Computed values

Q: What does HSE06 hybrid DFT give for the (10-10) surface of CoPt2 (P-62m) (6.3 Å film)?
A: The net magnetization is 1.0 μB/atom.

Q: What does r2SCAN meta-GGA give for hcp Ni (P63/mmc)?
A: The net magnetization is 0.7 μB/atom.
In the lab, Ni (Fm-3m) shows a saturation moment per atom of 0.6 μB (bulk).

Task: estimate the HISS result for LaMnO3 (R-3c).
Answer: net magnetization 0.8 μB/atom

Q: What does GGA-PBEsol give for the (0001) surface plane of Co2Ni3Cu (#164) (d_slab = 6.1 Å)?
A: The net magnetization is 0.9 μB/atom.